Compound; Symmetry; Theory; Result
tetragonal RhPd2In4; I4/mmm; r²SCAN; "number of 4d electrons per rhodium atom in filled states 8.5; occupied Rh 4d band centre relative to E_F -2.45 eV; number of 4d electrons per palladium atom in filled states 9.4; occupied Pd 4d band centre relative to E_F -3.57 eV; number of 5s electrons per indium atom in filled states 1.0; occupied In 5s band centre relative to E_F -6.57 eV"
tetragonal Mg3Au2Ga; P4/mmm; r²SCAN; "number of 5d electrons per gold atom in filled states 9.8; occupied Au 5d band centre relative to E_F -5.15 eV; number of 4s electrons per gallium atom in filled states 1.6; occupied Ga 4s band centre relative to E_F -6.04 eV; number of 4p electrons per gallium atom in filled states 2.9; occupied Ga 4p band centre relative to E_F -2.99 eV"
CsBiMgI6; P312; r2SCAN+rVV10; "number of 5p electrons per cesium atom in filled states 6.0; VBM-referenced center of mass of the occupied Cs 5p partial DOS -7.27 eV; number of 6s electrons per bismuth atom in filled states 2.0; VBM-referenced center of mass of the occupied Bi 6s partial DOS -9.85 eV; number of 6p electrons per bismuth atom in filled states 2.3; number of 5p electrons per iodine atom in filled states 5.5"
CaCo3As2; C2/m; r²SCAN; "number of 3d electrons per cobalt atom in filled states 7.9; occupied Co 3d band centre relative to E_F -2.29 eV; number of 4s electrons per arsenic atom in filled states 1.7; occupied As 4s band centre relative to E_F -11.98 eV; number of 4p electrons per arsenic atom in filled states 4.1; occupied As 4p band centre relative to E_F -4.19 eV"
trigonal TlGeAsO6; P312; r²SCAN; "number of 6s electrons per thallium atom in filled states 0.8; VBM-referenced center of mass of the occupied Tl 6s partial DOS -5.30 eV; number of 6p electrons per thallium atom in filled states 0.7; VBM-referenced center of mass of the occupied Tl 6p partial DOS -3.28 eV; number of 4s electrons per germanium atom in filled states 0.6; VBM-referenced center of mass of the occupied Ge 4s partial DOS -7.33 eV"
monoclinic CoNb2(P2O7)3; P21/c; r2SCAN+U; "number of 2p electrons per oxygen atom in filled states 4.9; VBM-referenced center of mass of the occupied O 2p partial DOS -4.53 eV"
hexagonal YAgGe; P-62m; r²SCAN; "number of 4p electrons per germanium atom in filled states 3.4; occupied Ge 4p band centre relative to E_F -2.60 eV"
monoclinic BiSnF5; Cm; r²SCAN; "number of 6s electrons per bismuth atom in filled states 1.9; VBM-referenced center of mass of the occupied Bi 6s partial DOS -8.59 eV; number of 6p electrons per bismuth atom in filled states 1.0; VBM-referenced center of mass of the occupied Bi 6p partial DOS -5.08 eV; number of 5s electrons per tin atom in filled states 1.8; VBM-referenced center of mass of the occupied Sn 5s partial DOS -3.04 eV"
tetragonal Sr2Mg4Zn3Al; P-4m2; r²SCAN; "number of 3d electrons per zinc atom in filled states 10; occupied Zn 3d band centre relative to E_F -7.31 eV; number of 3p electrons per aluminum atom in filled states 3.5; occupied Al 3p band centre relative to E_F -1.83 eV"
Na8TiP4; Fd-3m; r²SCAN; "number of 3d electrons per titanium atom in filled states 2.8; VBM-referenced center of mass of the occupied Ti 3d partial DOS -1.43 eV; number of 3p electrons per phosphorus atom in filled states 4.6; VBM-referenced center of mass of the occupied P 3p partial DOS -1.23 eV"
trigonal Y2Rh12P7; P-3; r²SCAN; "number of 4d electrons per yttrium atom in filled states 2.1; occupied Y 4d band centre relative to E_F -3.50 eV; number of 4d electrons per rhodium atom in filled states 8.2; occupied Rh 4d band centre relative to E_F -3.29 eV; number of 3p electrons per phosphorus atom in filled states 3.4; occupied P 3p band centre relative to E_F -5.54 eV"
tetragonal Nb14MoSn; P4/mmm; r²SCAN; "number of 4d electrons per niobium atom in filled states 4.2; occupied Nb 4d band centre relative to E_F -1.76 eV; number of 4d electrons per molybdenum atom in filled states 5.2; occupied Mo 4d band centre relative to E_F -2.00 eV; number of 5s electrons per tin atom in filled states 1.2; occupied Sn 5s band centre relative to E_F -8.56 eV"
orthorhombic Ca3PtSb2; Pnma; r2SCAN+rVV10; "number of 5d electrons per platinum atom in filled states 9.4; VBM-referenced center of mass of the occupied Pt 5d partial DOS -3.25 eV; number of 5s electrons per antimony atom in filled states 1.7; VBM-referenced center of mass of the occupied Sb 5s partial DOS -9.58 eV; number of 5p electrons per antimony atom in filled states 4.6; VBM-referenced center of mass of the occupied Sb 5p partial DOS -2.54 eV"
triclinic C14H23NOSi; P-1; r2SCAN+rVV10; "number of 2p electrons per nitrogen atom in filled states 3.5; VBM-referenced center of mass of the occupied N 2p partial DOS -2.67 eV; number of 1s electrons per hydrogen atom in filled states 0.7; VBM-referenced center of mass of the occupied H 1s partial DOS -4.56 eV; number of 3p electrons per silicon atom in filled states 1.6; VBM-referenced center of mass of the occupied Si 3p partial DOS -4.27 eV"
half-Heusler TiPtGe; F-43m; r²SCAN; "number of 4p electrons per germanium atom in filled states 3.2; VBM-referenced center of mass of the occupied Ge 4p partial DOS -3.05 eV"
monoclinic Nd2W2O9; P21/c; r²SCAN; "number of 5d electrons per neodymium atom in filled states 1.1; VBM-referenced center of mass of the occupied Nd 5d partial DOS -2.93 eV; number of 5d electrons per tungsten atom in filled states 3.0; VBM-referenced center of mass of the occupied W 5d partial DOS -4.18 eV; number of 2p electrons per oxygen atom in filled states 4.8; VBM-referenced center of mass of the occupied O 2p partial DOS -2.27 eV"
tetragonal VFe2Ni; P4/mmm; r²SCAN; "number of 3d electrons per vanadium atom in filled states 3.9; occupied V 3d band centre relative to E_F -2.44 eV; number of 3d electrons per iron atom in filled states 6.8; occupied Fe 3d band centre relative to E_F -2.74 eV; number of 3d electrons per nickel atom in filled states 8.8; occupied Ni 3d band centre relative to E_F -2.27 eV"
Ba2Pt6BSb; R-3m; r²SCAN; "number of 5p electrons per barium atom in filled states 6.0; occupied Ba 5p band centre relative to E_F -13.26 eV; number of 5d electrons per platinum atom in filled states 9.1; occupied Pt 5d band centre relative to E_F -3.19 eV; number of 2p electrons per boron atom in filled states 2.7; occupied B 2p band centre relative to E_F -4.67 eV"
orthorhombic Sc2Ni2Ge; Immm; r²SCAN; "number of 3d electrons per scandium atom in filled states 1.9; occupied Sc 3d band centre relative to E_F -2.21 eV; number of 3d electrons per nickel atom in filled states 8.9; occupied Ni 3d band centre relative to E_F -2.28 eV; number of 4s electrons per germanium atom in filled states 1.4; occupied Ge 4s band centre relative to E_F -9.52 eV"
orthorhombic Mn3Pd2Pt3; Cmmm; r²SCAN; "number of 3d electrons per manganese atom in filled states 5.4; occupied Mn 3d band centre relative to E_F -3.08 eV; number of 4d electrons per palladium atom in filled states 9.3; occupied Pd 4d band centre relative to E_F -3.02 eV; number of 5d electrons per platinum atom in filled states 9.1; occupied Pt 5d band centre relative to E_F -3.15 eV"
RuCuZnGa; F-43m; r²SCAN; "number of 4d electrons per ruthenium atom in filled states 7.8; occupied Ru 4d band centre relative to E_F -2.29 eV; number of 3d electrons per copper atom in filled states 9.7; occupied Cu 3d band centre relative to E_F -3.72 eV; number of 3d electrons per zinc atom in filled states 9.9; occupied Zn 3d band centre relative to E_F -7.77 eV"
Sc2Ni6Si; C2/m; r²SCAN; "number of 3d electrons per scandium atom in filled states 1.9; occupied Sc 3d band centre relative to E_F -2.47 eV; number of 3d electrons per nickel atom in filled states 8.9; occupied Ni 3d band centre relative to E_F -2.09 eV; number of 3p electrons per silicon atom in filled states 3.2; occupied Si 3p band centre relative to E_F -4.36 eV"
triclinic CoTi(PO4)2; P-1; r2SCAN+U; "number of 2p electrons per oxygen atom in filled states 5.0; VBM-referenced center of mass of the occupied O 2p partial DOS -3.65 eV"
Ni12GeSb3; P4/mmm; r²SCAN; "number of 5s electrons per antimony atom in filled states 1.6; occupied Sb 5s band centre relative to E_F -11.17 eV; number of 5p electrons per antimony atom in filled states 3.5; occupied Sb 5p band centre relative to E_F -5.58 eV"